Calculated properties

## (110) C1 Cl1 O2 Pb1 surface (space group #12), 12.4 Å film
BLYP results
conduction band minimum below the vacuum level: 3.22 eV

## InS (indium(II) sulfide) (space group #166), sheet, 2 layers
HSE06+D3 results
conduction band minimum below the vacuum level: 4.39 eV